DFT results

bare (0001)-oriented β-Si₃N₄ surface, surface Si atom (bonded to 3 N, and to F of the adsorbate; 0.4 Å below the adsorbate-free surface's top heavy atom; one of 2 alike) beside reacted SiF4 (split into F3Si (on N and Si) and F (on Si)), coverage 0.67 per nm² by r2SCAN on r2SCAN+rVV10 geometries (remark: the surface is metastable, as it has a lower form; other products may be lower) -> initial-state Bader charge of Si (no core hole) 3.05 e, net Bader charge of the core-ionized silicon atom, core-hole charge included 2.98 e, full span of initial-state Si 2p3/2 XPS shifts within the set of like atoms (highest − lowest) 0.32 eV
amorphous HfO₂ surface at a coverage of 6.7 OH per nm², Si atom (bonded to C and 3 Cl, and to O of the surface) of intact adsorbed SiMeCl3, coverage 0.84 per nm² by r2SCAN on r2SCAN+rVV10 geometries (remark: one small patch, and a learned potential made the glass; at best metastable, as a reacted form is lower; a bond of the surface opens) -> initial-state Bader charge of Si (no core hole) 2.89 e, net Bader charge of the core-ionized silicon atom, core-hole charge included 2.24 e, number of electrons gained by the adsorbate on core-hole formation from Bader analysis, which overestimates the charge transfer 0.29
4H-SiC (P63mc), N on C's site next to S on C's site, 4H polytype, charge +1, on the C site with 4 Si at 1.88 to 1.90 Å and the C site with 4 Si at 1.89 Å, atom: Si with 2 C at 1.85 to 1.86 Å, 1 N at 1.87 Å, 3 Si at 2.40 to 2.58 Å and 1 S at 2.48 Å, 1.9 Å from the defect by r²SCAN -> ground-state partial charge on silicon from Bader analysis 1.87 e, Bader charge difference Δq of Si (defective minus pristine crystal) -0.87 e
amorphous SiO₂ surface at a coverage of 4.1 OH per nm², Si atom (in C2H7O3Si; bonded to 3 O, and to O of the surface) of the adsorbed product of the step O-Si(OMe)3* + H2O → O-Si(OH)(OMe)2* + MeOH (earlier: Si(OMe)4 binds at O-H and loses OMe as MeOH), coverage 0.69 per nm² by r2SCAN on r2SCAN+rVV10 geometries (remark: one small patch, and a learned potential made the glass; the surface is metastable, as it has a lower form; the product may have lower forms) -> initial-state Bader charge of Si (no core hole) 3.21 e, net Bader charge of the core-ionized silicon atom, core-hole charge included 3.45 e, number of electrons gained by the adsorbate on core-hole formation from Bader analysis, which overestimates the charge transfer 0.23
pristine ruthenium (0001) substrate, Si atom (bonded to 2 C and 2 Cl) of intact adsorbed SiMe2Cl2, coverage 0.99 per nm² by r2SCAN on r2SCAN+rVV10 geometries (remark: at best metastable, as a reacted form is lower) -> initial-state Bader charge of Si (no core hole) 2.79 e, net Bader charge of the core-ionized silicon atom, core-hole charge included 1.79 e, number of electrons gained by the adsorbate on core-hole formation from Bader analysis, which overestimates the charge transfer 0.67